DFT results

Formula & Symmetry & Functional & Result \\
\hline
HgGaAlS$_{3}$Se & P1 & SevenNet-l3i5 (machine-learned potential) & Hill-averaged shear modulus G$_{H}$ 18.11 GPa; Hill-averaged Young's modulus 46.32 GPa; Poisson's ratio (Hill) 0.279; speed of sound (longitudinal, polycrystalline) 3.585 km s⁻¹; transverse elastic wave velocity in the polycrystal 1.986 km s⁻¹; Debye temperature from elastic constants 227.1 K \\
BaPtGaSn$_{2}$ & I4mm & PET-OMat-S (machine-learned potential) & Hill-averaged shear modulus G$_{H}$ 28.30 GPa; Hill-averaged Young's modulus 73.03 GPa; single-crystal elastic constant C11 91.86 GPa; single-crystal elastic constant C12 32.77 GPa; single-crystal elastic constant C13 44.65 GPa; single-crystal elastic constant C33 95.83 GPa \\
ordered Ga$_{0.2}$In$_{0.8}$P$_{0.4}$As$_{0.6}$ & I$\bar{4}$m2 & PET-MAD-S 1.6 (machine-learned potential) & Hill-averaged shear modulus G$_{H}$ 31.09 GPa; Hill-averaged Young's modulus 79.75 GPa; single-crystal elastic constant C11 106.6 GPa; single-crystal elastic constant C12 27.39 GPa; single-crystal elastic constant C13 47.66 GPa; single-crystal elastic constant C33 92.51 GPa \\
ordered ZnS$_{0.25}$Se$_{0.25}$Te$_{0.5}$ & R3m & MACE-MPA-0 (machine-learned potential) & Hill-averaged shear modulus G$_{H}$ 20.70 GPa; Hill-averaged Young's modulus 54.14 GPa; single-crystal elastic constant C11 78.80 GPa; single-crystal elastic constant C12 32.91 GPa; single-crystal elastic constant C13 26.22 GPa; single-crystal elastic constant C33 95.10 GPa \\
MgAgO$_{2}$ & Cmmm & MACE-MPA-0 (machine-learned potential) & Hill-averaged shear modulus G$_{H}$ 41.70 GPa; Hill-averaged Young's modulus 113.6 GPa; Poisson's ratio (Hill) 0.362; speed of sound (longitudinal, polycrystalline) 5.677 km s⁻¹; transverse elastic wave velocity in the polycrystal 2.638 km s⁻¹; Debye temperature from elastic constants 393.3 K \\
NaAgZnSnS$_{4}$ & I$\bar{4}$ & LDA & Hill-averaged shear modulus G$_{H}$ 13.99 GPa; Hill-averaged Young's modulus 38.76 GPa; highest zone-center phonon frequency of the computed cell 346.3 cm⁻¹; Poisson's ratio (Hill) 0.385 \\
RbRhS$_{2}$ & P$\bar{3}$m1 & PET-OMAD-S (machine-learned potential) & Hill-averaged shear modulus G$_{H}$ 35.86 GPa; Hill-averaged Young's modulus 91.92 GPa; single-crystal elastic constant C11 130.5 GPa; single-crystal elastic constant C12 50.06 GPa; single-crystal elastic constant C13 38.34 GPa; single-crystal elastic constant C33 118.5 GPa \\
Na$_{2}$O & Fm$\bar{3}$m & PET-OMAD-S (machine-learned potential) & Hill-averaged shear modulus G$_{H}$ 29.85 GPa; Hill-averaged Young's modulus 74.45 GPa; single-crystal elastic constant C11 105.7 GPa; single-crystal elastic constant C12 20.82 GPa; single-crystal elastic constant C44 23.51 GPa; Poisson's ratio (Hill) 0.247 \\
LaAlSeS & Pm & PBEsol & Hill-averaged shear modulus G$_{H}$ 40.67 GPa; Hill-averaged Young's modulus 100.8 GPa; highest zone-center phonon frequency of the computed cell 378.1 cm⁻¹; Poisson's ratio (Hill) 0.239; speed of sound (longitudinal, polycrystalline) 4.779 km s⁻¹; transverse elastic wave velocity in the polycrystal 2.800 km s⁻¹ \\
MgTaRuIr & F$\bar{4}$3m & PBEsol & Hill-averaged shear modulus G$_{H}$ 125.0 GPa; Hill-averaged Young's modulus 318.3 GPa; single-crystal elastic constant C11 393.1 GPa; single-crystal elastic constant C12 154.4 GPa; single-crystal elastic constant C44 128.9 GPa; Poisson's ratio (Hill) 0.273 \\
In$_{3}$Al$_{3}$P$_{5}$As & P3m1 & PET-OMAD-S (machine-learned potential) & Hill-averaged shear modulus G$_{H}$ 33.04 GPa; Hill-averaged Young's modulus 85.81 GPa; single-crystal elastic constant C11 116.4 GPa; single-crystal elastic constant C12 53.01 GPa; single-crystal elastic constant C13 40.18 GPa; single-crystal elastic constant C33 140.3 GPa \\
Mg$_{4}$Zn$_{2}$S$_{4}$TeSe & Cm & PET-OMAD-S+D3(BJ) (machine-learned potential) & Hill-averaged shear modulus G$_{H}$ 17.94 GPa; Hill-averaged Young's modulus 48.88 GPa; highest zone-center phonon frequency of the computed cell 369.7 cm⁻¹; mixing energy relative to Mg$_{2}$ZnS$_{2}$Se and Mg$_{2}$ZnS$_{2}$Te in the Cmc21 structure 3.989 meV atom⁻¹; Poisson's ratio (Hill) 0.362; speed of sound (longitudinal, polycrystalline) 4.922 km s⁻¹ \\
ordered Hg$_{0.25}$Zn$_{0.75}$S$_{0.5}$Te$_{0.5}$ & R3m & PET-OMat-S (machine-learned potential) & Hill-averaged shear modulus G$_{H}$ 19.29 GPa; Hill-averaged Young's modulus 50.82 GPa; single-crystal elastic constant C11 70.12 GPa; single-crystal elastic constant C12 29.29 GPa; single-crystal elastic constant C13 31.15 GPa; single-crystal elastic constant C33 98.76 GPa \\
ScTiN & P3m1 & PET-OMAD-S (machine-learned potential) & Hill-averaged shear modulus G$_{H}$ 77.45 GPa; Hill-averaged Young's modulus 193.3 GPa; single-crystal elastic constant C11 261.8 GPa; single-crystal elastic constant C12 62.97 GPa; single-crystal elastic constant C13 52.04 GPa; single-crystal elastic constant C33 292.3 GPa \\
ordered Cd$_{0.25}$Hg$_{0.25}$Zn$_{0.5}$Se & R3m & PBEsol & Hill-averaged shear modulus G$_{H}$ 19.44 GPa; Hill-averaged Young's modulus 52.31 GPa; single-crystal elastic constant C11 84.39 GPa; single-crystal elastic constant C12 41.29 GPa; single-crystal elastic constant C13 39.33 GPa; single-crystal elastic constant C33 101.2 GPa \\
Ba$_{2}$Nb$_{2}$Se$_{2}$OF$_{2}$ & I4/mmm & PBEsol & Hill-averaged shear modulus G$_{H}$ 43.58 GPa; Hill-averaged Young's modulus 111.5 GPa; single-crystal elastic constant C11 212.1 GPa; single-crystal elastic constant C12 61.88 GPa; single-crystal elastic constant C13 46.13 GPa; single-crystal elastic constant C33 92.75 GPa \\
Na$_{2}$AcLaSe$_{4}$ & P2/m & SevenNet-0 (machine-learned potential) & Hill-averaged shear modulus G$_{H}$ 15.71 GPa; Hill-averaged Young's modulus 40.36 GPa; Poisson's ratio (Hill) 0.285; speed of sound (longitudinal, polycrystalline) 3.228 km s⁻¹; transverse elastic wave velocity in the polycrystal 1.770 km s⁻¹; Debye temperature from elastic constants 188.8 K \\
MoAl$_{4}$ & R$\bar{3}$m & MACE-MPA-0 (machine-learned potential) & Hill-averaged shear modulus G$_{H}$ 27.45 GPa; Hill-averaged Young's modulus 75.48 GPa; single-crystal elastic constant C11 140.8 GPa; single-crystal elastic constant C12 107.4 GPa; single-crystal elastic constant C13 68.49 GPa; single-crystal elastic constant C33 139.2 GPa \\
ordered Cd$_{0.2}$Hg$_{0.8}$S$_{0.2}$Se$_{0.8}$ & I$\bar{4}$m2 & PET-OMAD-S (machine-learned potential) & Hill-averaged shear modulus G$_{H}$ 13.85 GPa; Hill-averaged Young's modulus 38.13 GPa; single-crystal elastic constant C11 76.83 GPa; single-crystal elastic constant C12 32.06 GPa; single-crystal elastic constant C13 46.84 GPa; single-crystal elastic constant C33 60.42 GPa \\
TiAlGe & P$\bar{6}$2m & PET-OMat-S (machine-learned potential) & Hill-averaged shear modulus G$_{H}$ 31.02 GPa; Hill-averaged Young's modulus 85.15 GPa; single-crystal elastic constant C11 157.2 GPa; single-crystal elastic constant C12 107.3 GPa; single-crystal elastic constant C13 78.06 GPa; single-crystal elastic constant C33 161.8 GPa \\
HfAuZn & P$\bar{6}$m2 & PET-OMat-S (machine-learned potential) & Hill-averaged shear modulus G$_{H}$ 45.49 GPa; Hill-averaged Young's modulus 121.6 GPa; single-crystal elastic constant C11 221.9 GPa; single-crystal elastic constant C12 91.70 GPa; single-crystal elastic constant C13 87.29 GPa; single-crystal elastic constant C33 156.1 GPa \\
AgInSn$_{2}$ & P4/mmm & PET-OMat-S (machine-learned potential) & Hill-averaged shear modulus G$_{H}$ 20.03 GPa; Hill-averaged Young's modulus 51.93 GPa; single-crystal elastic constant C11 76.01 GPa; single-crystal elastic constant C12 12.32 GPa; single-crystal elastic constant C13 34.66 GPa; single-crystal elastic constant C33 69.06 GPa \\
Li$_{2}$AgBiS$_{4}$ & I$\bar{4}$2m & MACE-MPA-0 (machine-learned potential) & Hill-averaged shear modulus G$_{H}$ 8.05 GPa; Hill-averaged Young's modulus 22.33 GPa; single-crystal elastic constant C11 36.56 GPa; single-crystal elastic constant C12 32.06 GPa; single-crystal elastic constant C13 29.57 GPa; single-crystal elastic constant C33 38.31 GPa \\
LaTi2Ir2 & I4/mmm & PET-MAD-S 1.6 (machine-learned potential) & Hill-averaged shear modulus G$_{H}$ 36.41 GPa; Hill-averaged Young's modulus 99.07 GPa; single-crystal elastic constant C11 182.3 GPa; single-crystal elastic constant C12 103.0 GPa; single-crystal elastic constant C13 72.08 GPa; single-crystal elastic constant C33 205.5 GPa \\